Q: What does r²SCAN+rVV10 give for a Cl atom (bonded to Si, and to Ti of the surface; Cl-Si 2.47 Å, Cl-surface Ti 2.43 Å; one of 3 alike) of intact adsorbed Si2Cl6 on pristine TiN(100) (surface concentration Γ = 0.86 nm⁻²) (remark: partly dissociated, with a bond stretched by over 18%)?
A: The z − z(top heavy atom of the adsorbate-free surface) is 2.4 Å.

Q: What does transition-state theory on RPBE//r²SCAN+rVV10 give for the reaction BH3(g) → BH2* + H* (dissociative adsorption; BH2 goes to the Sb atom and H to the Si atom) at the two atoms of one dimer (bare Si and bare Sb) on clean Si(001)-2x1 (surface cell area 2.36 nm²) (remark: r2SCAN+rVV10 missed its lab check on barriers; a higher saddle may lie on the way; the adsorbed state is at another site)?
A: The lg(k/s⁻¹), adsorbed state → TS, at 400 °C is 3.1, the lg(k/s⁻¹), adsorbed state → TS, at 600 °C is 5.5, the lg(k/s⁻¹), adsorbed state → TS, at 800 °C is 7.1 and the lg(k/s⁻¹), adsorbed state → TS, at 1000 °C is 8.1.

Task: estimate the PBEsol on rescaled r²SCAN geometries result for a free-standing [100] nanowire (d = 1.31 nm) of Ag in Fm-3m (32 atoms per period) (remark: not checked against measurements).
Answer: energy ΔE above the bulk crystalline phase (T = 0 K) 0.391 eV per atom and excess energy per unit nominal surface area at 0 K 1.22 J m⁻²

Q: What does r²SCAN-D4//ωB97X-D3(BJ) give for the gas-phase dissociative electron attachment e⁻ + W(NMe2) → W + NMe2⁻ (remark: not checked against measurements; includes a large, rough spin-orbit shift; a ground state's spin is unsure)?
A: The thermochemical reaction threshold ΔE(0 K) is 2.61 eV.

Task: estimate the transition-state theory on HSE06-D3(BJ)//r²SCAN+rVV10 result for the reaction O-H* + RuCpEt(CO)2 → O-Ru(C5H5)(CO)2* + C2H6 (RuCpEt(CO)2 = dicarbonyl(cyclopentadienyl)(ethyl)ruthenium) at a full inhibitor layer of acetic acid (bound by AcOH + OH* → C2H3O2* + H2O; 0.7 per nm²) on methylated amorphous SiO2 (a model of SiOCH), with 2.8 Si-CH3 and 1.4 OH per nm² (1.45 nm² cell, gas at 10 Pa) (remark: not checked against measurements; one patch of a glass that a learned potential made; the slab may have a lower form; with estimated vibrations).
Answer: log10 of the net rate per site in s⁻¹ at 150 °C, ignoring competing reactions -21.9, log10 of the net rate per site in s⁻¹ at 250 °C, ignoring competing reactions -18.0 and log10 of the net rate per site in s⁻¹ at 350 °C, ignoring competing reactions -15.3

Q: What does ωB97M-V//ωB97X-D3(BJ) give for the gas-phase reaction e + SiOF → SiF + O⁺ + 2e (remark: not checked against measurements)?
A: The thermochemical reaction threshold ΔE(0 K) is 19.38 eV.

Q: What does RPBE on r²SCAN geometries give for Re on Pt's site at the intrinsic stacking fault on (111) in Pt in Fm-3m (remark: not checked against measurements)?
A: The segregation energy at the site closest to the fault plane (negative = bound) is -0.037 eV.

Task: estimate the r²SCAN-D4//ωB97X-D3(BJ) result for the dissociation of an isolated Ca(allyl) molecule into atomic calcium and an allyl radical (remark: not checked against measurements).
Answer: BDE at 0 K 1.82 eV

Task: estimate the rev-vdW-DF2 result for O2* → 2 O* on O-precovered Rh(211) (16.9 O/nm²) (1.07 nm² surface supercell) (remark: this method missed its lab check on clean surfaces' barriers; the layer has a lower arrangement that the search missed; the surface itself rearranges; may include a further rebuilding of the surface; the layer is metastable; any barrier to entering the layer is left out).
Answer: ETS − E(gas-phase reactant) -1.17 eV

Task: estimate the r²SCAN+rVV10 result for MoCl5 adsorbed on a full inhibitor layer of tris(dimethylamino)(methyl)silane (bound by SiMe(NMe2)3 → SiC5H15N2* + C2H6N*; 1.3 per nm²) on Mo(110) (clean surface) (1.54 nm² surface unit cell) (remark: the adsorbed precursor is ionized, so this holds only at about one per cell).
Answer: shortest molybdenum–hydrogen distance, from the molecule to an inhibitor 2.94 Å, height of the precursor Mo atom above the topmost heavy atom of the undisturbed layer 2.6 Å and net QTAIM (Bader) charge of the adsorbed species -0.90 e

Q: What does dielectric-dependent r²SCAN hybrid on r²SCAN geometries give for the TED in AlN in P63mc (Burgers vector 1/3⟨11-20⟩, line along [0001], glide plane (1-100), core structure: 4 ring, dipole array with cores 18 Å apart) (remark: the same calculation in HSE06 missed its lab check)?
A: The energy of the highest occupied state above the bulk valence band maximum, for a bulk band gap of 6.64 eV is 0.51 eV and the E_LUMO − E_VBM(bulk) (bulk Eg = 6.64 eV) is 5.84 eV.

Task: estimate the transition-state theory on r²SCAN+rVV10 result for the reaction [C6H15O3Si]* + Hf(NMe2)4 → NMe2* + [C6H15O3Si]Hf(NMe2)3* (Hf(NMe2)4 = tetrakis(dimethylamido)hafnium) at a full inhibitor layer of trimethoxy(propyl)silane (bound by Si(nPr)(OMe)3 → SiC6H15O3* + ½ H2; 1.9 per nm²) on Ru(0001) (clean surface) (surface cell area 1.57 nm², p = 10 Pa) (remark: not checked against measurements; an unconfirmed saddle; with estimated vibrations).
Answer: log10 of the forward prefactor in s⁻¹ at 250 °C, with the adsorbed state as the initial state 8.6 and log10(k/s⁻¹) from the adsorbed state at 250 °C -7.6